Calculated properties

## Zn$_2$HfPbO$_6$ (R3, rhombohedral)
r2SCAN results
mean electron mass: 0.31 electron masses

## YBiO2Se (Cmcm), +1.2% biaxial strain in the (100) plane
r2SCAN results
mean electron mass: 0.60 electron masses